First-principles data

crystal & symmetry & theory & formation energy [eV per atom] \\
\hline
ZrTaO$_{4}$ & P2$_{1}$/c & r2SCAN & -3.20 \\
hexagonal perovskite Ba$_{5}$Nb$_{4}$O$_{15}$ & - & PBEsol & -3.07 \\